First-principles data

Task: estimate the r2SCAN shifted to the HSE06 gap result for YScN2 (space group P4/mmm).
Answer: RI at 589 nm (polarization ⊥ c) 3.29 and refractive index n in the crystallographic c direction at λ = 589 nm 3.12

Q: What does r2SCAN+rVV10 shifted to the HSE06 gap give for Cs2HgCl4 (space group Pnma)?
A: The refractive index n_a at 589 nm is 1.78, the index of refraction for b-polarized light (589 nm) is 1.75 and the refractive index n in the crystallographic c direction at λ = 589 nm is 1.73.

Q: What does r2SCAN shifted to the HSE06 gap give for Y2CuGe2O8 (space group Cm)?
A: The refractive index n at 46° from [100] (λ = 589 nm) is 1.83, the principal refractive index at 589 nm (axis inclined 15° to c) is 1.90 and the index of refraction for b-polarized light (589 nm) is 1.91.

Task: estimate the r2SCAN+rVV10 shifted to the HSE06 gap result for MgC2S2O6F6 (space group R-3).
Answer: RI at 589 nm (polarization ⊥ c) 1.52 and refractive index n in the crystallographic c direction at λ = 589 nm 1.47

Q: What does r2SCAN+U shifted to the HSE06 gap give for Rb4VF6 (space group R-3c)?
A: The RI at 589 nm (polarization ⊥ c) is 1.48 and the refractive index n in the crystallographic c direction at λ = 589 nm is 1.49.

Q: What does r2SCAN+rVV10 shifted to the HSE06 gap give for TlPSeS2 (space group Immm)?
A: The refractive index n_a at 589 nm is 2.87, the index of refraction for b-polarized light (589 nm) is 2.70 and the refractive index n in the crystallographic c direction at λ = 589 nm is 2.91.

Q: What does r2SCAN+rVV10 shifted to the HSE06 gap give for InSb3S6 (space group Cmc21)?
A: The refractive index n_a at 589 nm is 3.82, the index of refraction for b-polarized light (589 nm) is 3.42 and the refractive index n in the crystallographic c direction at λ = 589 nm is 3.74.

Q: What does r2SCAN shifted to the HSE06 gap give for BaCuSeF (space group P4/nmm)?
A: The RI at 589 nm (polarization ⊥ c) is 2.52 and the refractive index n in the crystallographic c direction at λ = 589 nm is 2.30.

Task: estimate the r2SCAN+rVV10 shifted to the HSE06 gap result for SiAs4Te7 (space group P-3m1).
Answer: RI at 589 nm (polarization ⊥ c) 4.57 and refractive index n in the crystallographic c direction at λ = 589 nm 5.59

Q: What does r2SCAN+rVV10 shifted to the HSE06 gap give for RbSr2US5 (space group Immm)?
A: The refractive index n_a at 589 nm is 2.45, the index of refraction for b-polarized light (589 nm) is 2.47 and the refractive index n in the crystallographic c direction at λ = 589 nm is 2.54.

Q: What does r2SCAN shifted to the HSE06 gap give for Ba2PdIrO6 (space group I4/m)?
A: The RI at 589 nm (polarization ⊥ c) is 4.88 and the refractive index n in the crystallographic c direction at λ = 589 nm is 2.72.

Q: What does r2SCAN+rVV10 shifted to the HSE06 gap give for C18H12F3NO3 (space group P-1)?
A: The principal refractive index at 589 nm (axis inclined 31° to c) is 1.63, the n(589 nm) at 8° from the b axis is 1.78 and the refractive index n at 33° from [100] (λ = 589 nm) is 2.15.

Task: estimate the r2SCAN+U+rVV10 shifted to the HSE06 gap result for Tl2AgCrCl6 (space group C2/m).
Answer: n(589 nm) at 27° from the b axis 2.23, refractive index n at 40° from [100] (λ = 589 nm) 2.25 and principal refractive index at 589 nm (axis inclined 4° to c) 2.26

Q: What does r2SCAN+rVV10 shifted to the HSE06 gap give for TiF4 (space group C2/c)?
A: The n (λ = 589 nm, E nearly ⊥ ab) is 1.59, the index of refraction for b-polarized light (589 nm) is 1.61 and the refractive index n at 3° from [100] (λ = 589 nm) is 1.68.

Task: estimate the r2SCAN shifted to the HSE06 gap result for GdMgB5O10 (space group P21/c).
Answer: refractive index n at 20° from [100] (λ = 589 nm) 1.65, index of refraction for b-polarized light (589 nm) 1.67 and principal refractive index at 589 nm (axis inclined 61° to c) 1.68

Q: What does r2SCAN+U shifted to the HSE06 gap give for SrCr2O4 (space group P21/m)?
A: The RI (λ = 589 nm, ⊥ ab plane) is 2.04, the index of refraction for b-polarized light (589 nm) is 2.09 and the refractive index n_a at 589 nm is 2.10.

Task: estimate the r2SCAN shifted to the HSE06 gap result for Na3Ba2NpO6 (space group C2/m).
Answer: n (λ = 589 nm, E nearly ⊥ ab) 1.80, refractive index n at 8° from [100] (λ = 589 nm) 1.86 and index of refraction for b-polarized light (589 nm) 1.89

Q: What does r2SCAN+rVV10 shifted to the HSE06 gap give for C14H26CdN2O14S2 (space group P-1)?
A: The n(589 nm) at 19° from the b axis is 1.55, the principal refractive index at 589 nm (axis inclined 16° to c) is 1.77 and the refractive index n at 28° from [100] (λ = 589 nm) is 2.07.

Task: estimate the r2SCAN shifted to the HSE06 gap result for Ba3CaCuSi6O17 (space group Ama2).
Answer: refractive index n_a at 589 nm 1.61, index of refraction for b-polarized light (589 nm) 1.63 and refractive index n in the crystallographic c direction at λ = 589 nm 1.62

Task: estimate the r2SCAN shifted to the HSE06 gap with spin–orbit coupling result for Tl2PbHgO2 (space group P21/m).
Answer: refractive index n at 4° from [100] (λ = 589 nm) 3.42, index of refraction for b-polarized light (589 nm) 3.61 and n (λ = 589 nm, E nearly ⊥ ab) 3.84

Q: What does r2SCAN+rVV10 shifted to the HSE06 gap give for NaFeCl14 (space group P1)?
A: The refractive index n at 40° from [100] (λ = 589 nm) is 2.38, the principal refractive index at 589 nm (axis inclined 35° to c) is 2.46 and the refractive index n at 53° from [100] (λ = 589 nm) is 2.93.

Task: estimate the r2SCAN+U shifted to the HSE06 gap result for Fe6O7F5 (space group C2).
Answer: refractive index n_a at 589 nm 2.04, index of refraction for b-polarized light (589 nm) 3.12 and refractive index n in the crystallographic c direction at λ = 589 nm 3.47

Task: estimate the r2SCAN shifted to the HSE06 gap result for HfAs2O7 (space group P21/c).
Answer: index of refraction for b-polarized light (589 nm) 1.70, n (λ = 589 nm, E nearly ⊥ ab) 1.71 and refractive index n at 4° from [100] (λ = 589 nm) 1.72

Task: estimate the r2SCAN shifted to the HSE06 gap result for TlLa2ScO6 (space group P21/c).
Answer: RI (λ = 589 nm, ⊥ ab plane) 2.13, index of refraction for b-polarized light (589 nm) 2.18 and refractive index n_a at 589 nm 2.18